In2SnSrZn (I4mm); r²SCAN; bulk modulus 46 GPa
AsIn3Se4Zn (P1); r2SCAN+rVV10; bulk modulus 37 GPa
Zr2Co3CuAl2 (P3m1); r²SCAN; bulk modulus 134 GPa
GeSSc4Se2 (P2/m); r²SCAN; bulk modulus 88 GPa
NbS5V (P2_1/m); r2SCAN+rVV10; bulk modulus 40 GPa
PtTe2Ti6 (P-62m); r²SCAN; bulk modulus 133 GPa
InSc2 (P6_3/mmc); r²SCAN; bulk modulus 71 GPa
B5K2O12SrV (P2_1); r²SCAN; bulk modulus 51 GPa
Al2Ba2P4Sr (C2/m); r2SCAN+rVV10; bulk modulus 47 GPa
Sc4Co3Rh (Pmmm); r²SCAN; bulk modulus 110 GPa
Y3RuGa3Ge2 (P-62m); r²SCAN; bulk modulus 93 GPa
O7SnV2 (Pa-3); r²SCAN; bulk modulus 67 GPa